| compound | symmetry | functional | volume [Å³/atom] |
|---|---|---|---|
| EuLiCl3 | Pnma | r2SCAN | 22.3 |